Calculated properties

GGA-PBEsol run on (010)-oriented MgZn2Te3 surface in Cc, 13.2 Å thick layer finished: E_vac − E_VBM = 5.33 eV
SCAN run on AlGa3PAs2Sb in P1 (remark: doubtful: it includes the strain energy of another functional's geometry) finished: formation energy = -0.36 eV atom⁻¹